Formula	Symmetry	System	Method	Remark	Result	measured
Ba2CaTi3O9	Cmmm	+3.6% shear strain between [001] and [100]	DFT-PBEsol	doubtful: the result may have an error that comes from the set-up or the analysis	mean electron mass 0.55 m_e	-
ordered Sc0.5In0.5N	No. 166	-	DFT-PBEsol	-	lowest optical phonon at the zone centre (negative if imaginary) 133.2 cm⁻¹; mean electronic relative permittivity 9.049	-
3C-SiC	-	-	r2SCAN+rVV10	doubtful: it includes the strain energy of another functional's geometry	energy relative to the P3m1 structure -879.9 meV/atom	-
HfVSe4	-	two-dimensional (2D) nanosheet, uniaxial strain εxx = +0.5%, x ∥ shortest lattice vector	DFT-PBEsol	-	lattice constant a 3.531 Å; lattice constant b 6.097 Å; mean distance to the nearest neighbour 2.541 Å; height between the outermost atoms 3.221 Å; shortest distance from Hf to its first shell of neighbours 2.628 Å; longest distance from Hf to its first shell of neighbours 2.628 Å	-
ZrSe2	No. 225	-	PBE+D3(BJ)	-	volume 23.1 Å³/atom	-
hcp Mg	P63/mmc	-	vdW-DF2	-	elastic Debye temperature 385.1 K	Debye temperature 405 K (hcp, calorimetric, low-temperature limit (0 K))
HfTiZr2O8	Immm	-	DFT-r2SCAN	-	lowest optical phonon at the zone centre (negative if imaginary) 61.06 cm⁻¹	-
NaP	No. 123	-	PW91	doubtful	mean Fermi velocity 11.48 10⁵ m/s	-
FeCoNi2	No. 216	at 9 GPa	DFT-PBE	-	density of states within about 0.2 eV of the Fermi level 1.084 states/eV per atom; mean Fermi velocity 2.230 10⁵ m/s; spin polarisation near the Fermi level -68.07 %; largest spin moment on one atom 2.644 μB	-
CdMnSSe	No. 156	FM state	DFT-PBE	-	energy of formation -0.53 eV/atom	-
Co2Ni3Si10	No. 71	-	DFT-PBEsol	-	longest distance from Si to its first shell of neighbours 2.713 Å	-
ordered InTe0.5S0.5	No. 69	uniaxially strained by +1.6% along [001]	DFT-r2SCAN	-	lattice constant a 6.967 Å; lattice constant b 11.70 Å; lattice constant c 11.96 Å; density 5.309 g/cm³; mean distance to the nearest neighbour 2.827 Å; shortest distance from S to its first shell of neighbours 2.507 Å	-
Y4MgZnSe8	No. 216	-	DFT-PBE	-	hole mass (harmonic mean over directions) 0.409 m_e	-
nevskite (BiSe)	P-3m1	-4.5% biaxial strain in the (0001) plane	DFT (LDA)	-	calculated band gap 0.00 eV	-
tetragonal PbTiO3	No. 99	[110] axis strained by +4.5%, remaining dimensions unchanged	DFT-PBEsol	doubtful	static permittivity 129.9	unstrained PbTiO3 (P4mm): static permittivity 200 (ceramic, approximate)
Si3P4	No. 176	-	PET-OMAD-S (machine-learned potential)	-	energy of formation 0.06 eV/atom	-
3R-CaSi2	-	-2.4% (0001) biaxial strain	DFT-PBE	-	lowest optical phonon at the zone centre (negative if imaginary) 169.4 cm⁻¹	-
wurtzite Si0.5Ge0.5	-	-	DFT-PBEsol	doubtful	energy relative to the I-4m2 structure -185.0 meV/atom	-
CuGe2Pb3O6	P4mm	-	DFT-PBE	-	net moment 0.01 μB/atom	-
LaTi2BiO6	No. 155	+0.8% (0001) biaxial strain	DFT-r2SCAN	-	calculated band gap 0.00 eV	-
ScCu	No. 221	cell parameters taken from YCu	WC	-	density of states within about 0.2 eV of the Fermi level 0.825 states/eV per atom; mean Fermi velocity 4.217 10⁵ m/s	-
BaSiO2S	P4/mmm	at 10 GPa	DFT (LDA)	-	volume 13.1 Å³/atom	-
AgCu2Ga	No. 123	+1% (001) biaxial strain	DFT (LDA)	-	density of states within about 0.2 eV of the Fermi level 0.275 states/eV per atom; mean Fermi velocity 10.51 10⁵ m/s	-
Na3HF2	No. 12	uniaxially strained by +1.6% along [100]	HSE06@PBE	-	calculated smallest direct gap 5.362 eV	-